As2NiPdZn2 in P-4m2, no. 115, -1.5% uniaxial deformation along [100]; GGA-PBEsol; calculated band gap E_g: 0.00 eV
F6PbRh in R-3, no. 148; vdW-DF-cx; magnetic moment per atom: 0.11 Bohr magnetons per atom
AgCl6RbSn in P312, no. 149; PET-OMat-S (machine-learned potential); lowest zone-center optical phonon frequency (negative if imaginary): 16.89 cm^-1
BrGaS in C2/m, no. 12; r²SCAN+rVV10; calculated smallest valence-to-conduction band gap at the same k-point: 2.638 eV